| formula | space group | system | theory | theoretical smallest direct gap [eV] |
|---|---|---|---|---|
| NbCoSi | F-43m | - | HSEsol | 1.894 |
| monoclinic ordered Mg$_{0.8}$Hg$_{0.2}$S$_{0.4}$Te$_{0.6}$ | Cm | - | HSE06 | 2.097 |
| monoclinic C$_{18}$H$_{12}$N$_{2}$O$_{2}$ | C2 | at 6 gigapascals | r²SCAN+D3(BJ) | 2.784 |
| cubic Ga$_{4}$As$_{3}$Bi | P$\bar{4}$3m | sheared by +1.5% between the [001] and [110] axes | HSE06 | 0.265 |